Simulation summary

With optB88-vdW, we obtain for Mg replacing Zn in La₂CoZnBi (#123) (1 in 6) an electronic density of states near the Fermi level (within about 0.4 eV) of 0.440 states/eV per atom.